compound  symmetry  case  theory  remark  result
gas-phase dissociation MoO2(OiPr) → MoO(OiPr) + O  -  -  PBE0-D3(BJ)//ωB97X-D3(BJ)  not checked against measurements  BDE at 0 K 6.16 eV
gaseous PPhCl2⁻  -  doublet, anion of: dichloro(phenyl)phosphine  ωB97X-D3(BJ)  -  center-to-ligand P-C separation 1.845 Å; center-to-ligand P-Cl separation 2.367 Å; C-P-Cl bond angle 90 °; θ(Cl–P–Cl) 178 °
quartz (SiO2)  P3221, trigonal  Fe(Si) defect, lowest-energy structure taken separately for each charge  DD-r2SCAN  the supercell may bias an open shell's anisotropy; not checked against measurements  formation energy sensitivity to equibiaxial tensile strain in the (001) plane for the defect with charge 0, ∂E_form/∂ε -17 meV/%; rate of change of the formation energy with uniaxial-stress tensile strain along [100], q = 0, lowest value over orientations -15 meV/%; rate of change of the formation energy with uniaxial-stress tensile strain along [100], q = 0, highest value over orientations 8 meV/%
decomposition of C2H2* to CHC* + H* over Al/Ni-terminated NiAl(110) in the presence of preadsorbed atomic iodine (3.2 atoms/nm²)  -  supercell area of 0.94 nm²  harmonic transition-state theory on optB88-vdW//rev-vdW-DF2  the same calculation in rev-vdW-DF2 missed its lab check on clean surfaces' barriers; the barrier may be too high, as the path starts above the reactants' lowest state; any barrier to entering the layer is left out  log10 γ (reaction probability per gas-phase collision with the surface, no blocking by the layer, 300 °C) 0.0
SiBr2Cl2_ads → SiBr2Cl_ads + Cl_ads on silicon-terminated Mo5Si3(110)  -  -  r2SCAN+rVV10//rev-vdW-DF2  the same calculation in rev-vdW-DF2 missed its lab check  activation barrier relative to the adsorbed reactant 0.61 eV; TS energy vs. gas-phase reactant 0.10 eV
Cu2O(100) with a bridging OH density of 5.6 nm⁻², as a model of the native oxide on Cu  -  MoCl5 adsorbed on a full inhibitor layer of acetylacetone (enol) (bound by Hacac + OH* → C5H7O2* + H2O; 2.8 per nm²), less one molecule per cell,, surface cell area 1.43 nm²  transition-state theory on r2SCAN+rVV10  not checked against measurements; with estimated vibrations  Arrhenius E_des for intact molecular desorption at 400 °C 2.71 eV; log10 of the desorption prefactor of the molecularly adsorbed species in s⁻¹ at 400 °C 16.9; common logarithm of k_des in s⁻¹ for the molecularly adsorbed species leaving intact at 250 °C -9.2; common logarithm of k_des in s⁻¹ for the molecularly adsorbed species leaving intact at 400 °C -3.3; common logarithm of k_des in s⁻¹ for the molecularly adsorbed species leaving intact at 550 °C 0.3
IrCl3 + Si2H6 → IrHCl2 + SiH3SiH2Cl (gas-phase ligand exchange)  -  -  transition-state theory with Eckart tunneling on ωB97M-V//ωB97X-D3(BJ)  not checked against measurements; in ωB97M-V at 300 °C it's limited by collisions, so only an upper bound; overstated, as the saddle lies below the reactants; strong spin-orbit coupling is left out  log₁₀[k∞(100 °C)/(cm³ molec⁻¹ s⁻¹)] -9.5; log₁₀[k∞(200 °C)/(cm³ molec⁻¹ s⁻¹)] -9.5; log₁₀[k∞(300 °C)/(cm³ molec⁻¹ s⁻¹)] -9.4; log₁₀[k∞(400 °C)/(cm³ molec⁻¹ s⁻¹)] -9.4
gaseous Ni(MeCp)F⁺  -  doublet, cation of: fluoro(methylcyclopentadienyl)nickel  ωB97X-D3(BJ)  -  Ni partial atomic charge (Hirshfeld) 0.47 e; Hirshfeld charge of the methylcyclopentadienyl group 0.79 e; F partial atomic charge (Hirshfeld) -0.26 e; Hirshfeld spin density on Ni 1.23; Hirshfeld spin population of the methylcyclopentadienyl group -0.38; Hirshfeld spin density on F 0.15